Calculated properties

Within MACE-MPA-0 (machine-learned potential), CaAgMgSi2 in No. 119 is found to have a formation energy of -0.33 eV/atom.
Within r²SCAN, La5C in No. 166 is found to have a formation energy of -0.11 eV/atom.